First-principles data

We ran hybrid DFT (HSE06) on the F–Pt complex (F_i–Pt_Si) in c-Si (charge 0, spin 1/2, about Cs symmetry, nucleus: Si with 4 Si at 2.33 to 2.36 Å, 3.86 Å from the atom with the most spin, mean of 2 alike) (remark: sensitive to the k-mesh; the isotropic part lacks core polarization) and found that its principal ²⁹Si hyperfine value (smallest in size) is -18.4 MHz, its principal ²⁹Si hyperfine value (middle in size) is -18.8 MHz and its principal ²⁹Si hyperfine value (largest in size) is -27.9 MHz.
We ran hybrid DFT (HSE06) on the O–vacancy complex (O_i–Va_Si) in 4H-SiC (P63mc, No. 186) (4H polytype, charge -1, spin 1/2, on the hexagonal site of Si, about Cs symmetry, nucleus: Si with 4 C at 1.82 to 1.89 Å, 1.82 Å from the atom with the most spin, mean of 2 alike) (remark: the isotropic part lacks core polarization) and found that its principal ²⁹Si hyperfine value (smallest in size) is 31.1 MHz, its principal ²⁹Si hyperfine value (middle in size) is 31.8 MHz and its principal ²⁹Si hyperfine value (largest in size) is 33.7 MHz.